First-principles data

Calculations on a N-for-O substitution paired with a N-for-O substitution (N_{O}–N_{O}) in tetragonal rutile SnO2 (charge +1, spin 1/2, about C1 symmetry, nucleus: O with 3 Sn at 2.04 to 2.10 Å, 2.68 Å from the atom with the most spin) with DD-PBE0 on HSE06 geometries (remark: this charge is never the stable one) yield an isotropic ¹⁷O hyperfine constant A_iso of 5.02 MHz, an axial component of the ¹⁷O hyperfine tensor, (A∥ − A_iso)/2 of -7.06 MHz, an oxygen-17 quadrupole coupling constant (QCC) of 6.45 MHz and an integrated spin magnetization in the atom's Voronoi volume of 0.036 electrons.
Calculations on Mg on Hf's site next to Ti on Hf's site in HfZrO4 in Pc (polar orthorhombic phase, Hf and Zr in alternate (001) planes, charge -1, spin 1/2, about C1 symmetry, nucleus: O with 2 Zr at 2.04 to 2.15 Å and 1 Hf at 2.15 Å, 2.81 Å from the atom with the most spin) with DD-PBE0 on HSE06 geometries (remark: this charge is never the stable one) yield an isotropic ¹⁷O hyperfine constant A_iso of -4.82 MHz, an axial component of the ¹⁷O hyperfine tensor, (A∥ − A_iso)/2 of -4.35 MHz, an oxygen-17 quadrupole coupling constant (QCC) of 2.14 MHz and an integrated spin magnetization in the atom's Voronoi volume of 0.023 electrons.
With PBEsol on HSE06 geometries, we obtain for H in an interstitial position paired with a Hf-for-Y substitution (H_{i}–Hf_{Y}) in cubic Y2O3 (charge +1, spin 1/2, on the Y site with 6 O at a mean 2.28 Å, about C1 symmetry, nucleus: O with 4 Y at 2.24 to 2.33 Å and 1 H at 2.52 Å, 2.52 Å from the atom with the most spin) (remark: this charge is never the stable one) an isotropic ¹⁷O hyperfine constant A_iso of -9.77 MHz, an axial component of the ¹⁷O hyperfine tensor, (A∥ − A_iso)/2 of -9.27 MHz, an oxygen-17 quadrupole coupling constant (QCC) of -1.11 MHz and an integrated spin magnetization in the atom's Voronoi volume of 0.058 electrons.
With PBEsol on HSE06 geometries, we obtain for H in an interstitial position paired with a Hf-for-Al substitution (H_{i}–Hf_{Al}) in alpha-Al2O3 (charge -1, spin 1/2, about C1 symmetry, nucleus: O with 4 Al at 1.84 to 1.98 Å, 3.2 Å from the atom with the most spin) an isotropic ¹⁷O hyperfine constant A_iso of -50.0 MHz, an axial component of the ¹⁷O hyperfine tensor, (A∥ − A_iso)/2 of -1.71 MHz, an oxygen-17 quadrupole coupling constant (QCC) of 2.26 MHz and an integrated spin magnetization in the atom's Voronoi volume of 0.037 electrons.
Calculations on Ag on Hf's site in monoclinic HfO2 in P21/c (charge 0, spin 1/2, about C1 symmetry, nucleus: O with 3 Hf at 2.07 to 2.15 Å, 2.68 Å from the atom with the most spin) with HSE06 yield an isotropic ¹⁷O hyperfine constant A_iso of -4.17 MHz, an axial component of the ¹⁷O hyperfine tensor, (A∥ − A_iso)/2 of -4.33 MHz, an oxygen-17 quadrupole coupling constant (QCC) of 1.11 MHz, a ηQ of 0.52, an integrated spin magnetization in the atom's Voronoi volume of 0.023 electrons and a s-projected spin magnetization within the atom's PAW sphere of 0.001 electrons.
Calculations on an Y-for-Ti substitution paired with an Y-for-Ti substitution (Y_{Ti}–Y_{Ti}) in anatase TiO2 (charge -1, spin 1/2, about C1 symmetry, nucleus: O with 3 Ti at 1.93 to 1.97 Å, 2.76 Å from the atom with the most spin, mean of 2 alike) with r²SCAN on HSE06 geometries (remark: in a test radical the isotropic part was over 25% off the all-electron value) yield an isotropic ¹⁷O hyperfine constant A_iso of -7.31 MHz and an axial component of the ¹⁷O hyperfine tensor, (A∥ − A_iso)/2 of -4.90 MHz.
With HSE06, we obtain for a Sc-for-Zr substitution (Sc_{Zr}) in monoclinic ZrO2 (charge 0, spin 1/2, about C1 symmetry, nucleus: O with 2 Zr at 2.02 to 2.05 Å and 1 Sc at 2.15 Å, 2.74 Å from the atom with the most spin) (remark: a lower, rearranged state exists) an isotropic ¹⁷O hyperfine constant A_iso of -3.90 MHz, an axial component of the ¹⁷O hyperfine tensor, (A∥ − A_iso)/2 of -5.05 MHz, an oxygen-17 quadrupole coupling constant (QCC) of 0.77 MHz, a ηQ of 0.41, an integrated spin magnetization in the atom's Voronoi volume of 0.027 electrons and a s-projected spin magnetization within the atom's PAW sphere of 0.001 electrons.
Calculations on Na on Mg's site next to a vacancy of O in MgO in Fm-3m (charge 0, spin 1/2, about C4v symmetry, nucleus: O with 6 Mg at 2.09 to 2.13 Å, 2.09 Å from the atom with the most spin, mean of 4 alike) with DD-PBE0 on HSE06 geometries yield an isotropic ¹⁷O hyperfine constant A_iso of -17.9 MHz, an axial component of the ¹⁷O hyperfine tensor, (A∥ − A_iso)/2 of -3.32 MHz and an integrated spin magnetization in the atom's Voronoi volume of 0.022 electrons.